Computed values

compound, space group, system, method, computed min. direct gap [eV], experiment
ScPb2BiO6, Amm2, on the lattice of ScPb2TaO6, HSE, 0.973, -
AlB5N6, P-6m2, -, HSE, 5.121, -
2H-AuAlO2, P63/mmc, -, GGA-PBE, 1.914, -
LaCuOSe, P4/nmm, -, HSE03, 2.493, band gap 2.8 eV (ZrCuSiAs type)
K2AgInF6, Fm-3m, -, PBE+D3(BJ), 1.464, -
HfSiO4, F-43m, -, GW (G₀W₀@PBE), 7.052, -
Si3Ge3N8, Pm, +0.5% biaxial strain in the (001) plane, HSE06@PBE, 4.615, -
tetragonal TlS, I4/mcm, at 2 GPa, GGA-PBE, 0.828, "TlS (TlS II, α-NaFeO2 type, R-3m): optical gap 1.0 eV (298 K, high-pressure phase retained at ambient pressure, uncertainty 0.1 eV, optical absorption)"
MgTiGeO5, Amm2, +4.5% biaxial strain in the (100) plane, HSEsol, 3.965, -
SrPbZr2O6, P4/mmm, -, GGA-PBE, 3.076, -
TaVO5, P2/m, -, r2SCAN0, 3.216, -
GaAlSb2, R3m, -, HSE06@PBE, 0.891, -
Nb2O5, I4/mmm, -, HSE06@PBE, 2.907, "Nb2O5 (orthorhombic, Pbam): band gap 3.5 eV"
Zn2Cd2HgSe5, P3m1, -, HSE, 0.929, -
cubic perovskite BiAlO3, -, -, HSE06@PBE, 3.041, -
BiSb3Se3Te3, Cm, -, HSE03, 0.261, -